We ran DFT-r2SCAN on Sc6PdP2Se3 (C2/m) and found that its bulk resistivity times mean free path along the axis where the product is largest is 31.8 ×10⁻¹⁶ Ω m². When orthorhombic AuF4 (Fdd2) is calculated with DFT-r2SCAN, the electron density-of-states effective mass is 9.9 mₑ, the electron effective density of states (Nc) at 300 K is 7.8e+20 cm⁻³, the splitting between the lowest CB and the next like-spin CB is 0.12 eV, the hole eff. mass is 7.4 mₑ, the density-of-states mass md* for holes is 7.6 mₑ and the effective density of states in the valence band at 300 K is 5.3e+20 cm⁻³. When CuPt-ordered InSb0.5As0.5 (R3m) is calculated with r2SCAN+rVV10 (remark: metallic, and in good metals electrons carry most of the heat), the bulk/shear modulus ratio is 2.11, the longitudinal speed of sound is 3.86 km s⁻¹, the shear-wave speed cs is 2.08 km s⁻¹, the Debye velocity is 2.32 km s⁻¹, the θ_Debye is 219 K and the minimum lattice contribution to the thermal conductivity is 0.45 W/m-K. We ran DFT-r2SCAN on orthorhombic ZrVAl (Imma) (remark: metallic, and in good metals electrons carry most of the heat) and found that its bulk/shear modulus ratio is 1.61, its longitudinal speed of sound is 6.26 km s⁻¹, its shear-wave speed cs is 3.65 km s⁻¹, its Debye velocity is 4.05 km s⁻¹, its θ_Debye is 461 K and its minimum lattice contribution to the thermal conductivity is 1.1 W/m-K. We ran DFT-r2SCAN on hexagonal V4CuAuC2 (P-6m2) and found that its partial DOS of V 3d states at EF per eV and V atom is 1.12, its partial DOS of Cu 3d states at EF per eV and Cu atom is 0.30, its partial DOS of Au 5d states at EF per eV and Au atom is 0.10 and its partial DOS of C 2p states at EF per eV and C atom is 0.059. When monoclinic C7H19IN2 (P21) is calculated with r2SCAN+SOC, the r2SCAN band gap with spin-orbit coupling is 4.98 eV. We ran DFT-r2SCAN on orthorhombic Sr2PN3 (Cmcm) and found that its electron effective mass along a is 0.48 mₑ, its b-axis electron effective mass is 0.94 mₑ and its c-axis electron effective mass is 1.1 mₑ. We ran DFT-r2SCAN on monoclinic BaLa2WO7 (P21/c) and found that its bulk/shear modulus ratio is 1.95, its longitudinal speed of sound is 4.90 km s⁻¹, its shear-wave speed cs is 2.71 km s⁻¹, its Debye velocity is 3.02 km s⁻¹, its θ_Debye is 367 K and its minimum lattice contribution to the thermal conductivity is 0.96 W/m-K. We ran DFT-r2SCAN on tetragonal BaRhPdSn2 (P4/nmm) and found that its ΔEf is -0.70 eV/atom. We ran r2SCAN+U on tetragonal MgFeAlO4 (P4122) and found that its average volume per atom is 10.0 Å³ per atom. When tetragonal Pb9TiO11 (P4) is calculated with r2SCAN+rVV10 shifted to the HSE06 gap, the calculated absorption onset relative to the band gap is 0.67 eV, the E_onset (direct absorption, α = 10/μm) is 3.70 eV, the α_direct at λ = 589 nm is 0.00 per μm and the η_max of an ideal 0.5 μm thick solar cell (direct transitions only) is 5.0 %. We ran DFT-r2SCAN on Y2PtN2 (I4/mmm) and found that its C_abs/V of a small sphere in water (400–700 nm) is 24 μm²/μm³ and its C_abs/V of a small sphere in water (700–1350 nm) is 5.0 μm²/μm³.